Formula; Space group; Method; States at the Fermi level per eV per atom of its element (Cu 3d); States at the Fermi level per eV per atom of its element (Ga 4s); States at the Fermi level per eV per atom of its element (Ga 4p)
orthorhombic Cu5Ga3; Cmmm, #65; r²SCAN; 0.096; 0.11; 0.33